At the DFT (r2SCAN) level, WNbGe₂Si₂ [C2/m] ((001)-plane biaxial strain: -1.6%) shows a longest distance from Nb to its first shell of neighbours of 2.729 Å and a strain normal to the (001) plane of 1.110 %.
At the DFT (r2SCAN) level, intermetallic Nb₄Al [Fmmm] shows a longest distance from Nb to its first shell of neighbours of 3.405 Å.
At the DFT (r2SCAN) level, Ta6W5Nb [Immm] (-1.5% biaxial strain in the (001) plane) shows a longest distance from Nb to its first shell of neighbours of 2.844 Å and a strain normal to the (001) plane of 1.734 %.
At the DFT (r2SCAN) level, the scandium niobium oxide ScNb₂O₆ [P2₁] (ε_[100] = -1%, uniaxial) shows a longest distance from Nb to its first shell of neighbours of 2.088 Å and a mean transverse strain of 0.398 %.
At the hybrid DFT (HSE06) level, the lanthanum niobium oxide La₃NbO₇ [Cmcm] (ε_[010] = +2.4%, uniaxial) shows a longest distance from Nb to its first shell of neighbours of 1.990 Å and a mean transverse strain of -0.483 %.
At the DFT (r2SCAN) level, NbRb₂Br₂I₄ [C2/m] (ε_[100] = +1%, uniaxial) shows a longest distance from Nb to its first shell of neighbours of 2.830 Å.
At the DFT (r2SCAN) level, intermetallic Nb₅Cr [Cmmm] ((001)-plane biaxial strain: +2%) shows a longest distance from Nb to its first shell of neighbours of 3.524 Å and a strain normal to the (001) plane of -2.072 %.
At the DFT (r2SCAN) level, Nb6MoPd [Cmmm] shows a longest distance from Nb to its first shell of neighbours of 3.359 Å.
At the DFT (r2SCAN) level, the titanium niobium germanide Ti₃Nb₃Ge₄ [Amm2] ((001)-plane biaxial strain: +1%) shows a longest distance from Nb to its first shell of neighbours of 2.748 Å and a strain normal to the (001) plane of -0.706 %.
According to DFT (r2SCAN), the tantalum niobium vanadium oxide TaNb₂VO₁₀ [Cm] (under an applied pressure of 4 GPa) has a longest distance from Nb to its first shell of neighbours of 2.165 Å and a change in volume of -4.129 %.
According to DFT (r2SCAN), intermetallic Nb₅Ir [Cmmm] has a longest distance from Nb to its first shell of neighbours of 2.846 Å.
According to DFT (r2SCAN), ordered MoTa₀.₅Nb₀.₅As₃ [Cm] (under an applied pressure of 12 GPa) has a longest distance from Nb to its first shell of neighbours of 2.612 Å and a change in volume of -9.120 %.
At the DFT (r2SCAN) level, the calcium niobium nitride Ca₂NbN₃ [C2/c] ((010)-plane biaxial strain: -2%) shows a longest distance from Nb to its first shell of neighbours of 2.011 Å and a strain normal to the (010) plane of 1.329 %.
At the DFT (r2SCAN) level, NbTa3C2 [C2/m] (-1.5% biaxial strain in the (001) plane) shows a longest distance from Nb to its first shell of neighbours of 2.202 Å and a strain normal to the (001) plane of 1.110 %.
According to hybrid DFT (HSE06), KNbO3 [Amm2] has a longest distance from Nb to its first shell of neighbours of 2.207 Å.
At the DFT (r2SCAN) level, the niobium molybdenum arsenide Nb₃MoAs₆ [Cm] (under an applied pressure of 12 GPa) shows a longest distance from Nb to its first shell of neighbours of 2.682 Å and a change in volume of -9.356 %.